{"formula": "Si dangling bond (backed by two Si and one O) with added OH near the interface of Al2O3 on Si(001)", "case": "0.6 Å deep in Si, interface 2, bottom Si(001)/Al2O3 interface", "xc": "r2SCAN meta-GGA", "remark": "one site in one model; the site was built around H, so may be tight; a lower structure may be missing; the passivant also bonds to other atoms; not checked against measurements", "dissociation energy into the defect plus a free OH radical (positive if bound), charge 0 conserved [eV]": 5.22, "binding energy (positive if bound) relative to a free OH radical (Fermi level at the VBM of Si) [eV]": 5.22, "binding energy (positive if bound) relative to a free OH radical (Fermi level at mid-gap of Si) [eV]": 5.12, "binding energy (positive if bound) relative to a free OH radical (Fermi level at the CBM of Si) [eV]": 4.74}
{"formula": "Ge dangling bond (backed by three Ge) with added OH near the interface of Al2O3 on Ge(001)", "case": "0.5 Å deep in Ge, interface 2, bottom Ge(001)/Al2O3 interface", "xc": "r2SCAN meta-GGA", "remark": "one site in one model; the site was built around H, so may be tight; a lower structure may be missing; not checked against measurements", "dissociation energy into the defect plus a free OH radical (positive if bound), charge 0 conserved [eV]": 3.69, "binding energy (positive if bound) relative to a free OH radical (Fermi level at the VBM of Ge) [eV]": 3.57, "binding energy (positive if bound) relative to a free OH radical (Fermi level at mid-gap of Ge) [eV]": 3.43, "binding energy (positive if bound) relative to a free OH radical (Fermi level at the CBM of Ge) [eV]": 3.30}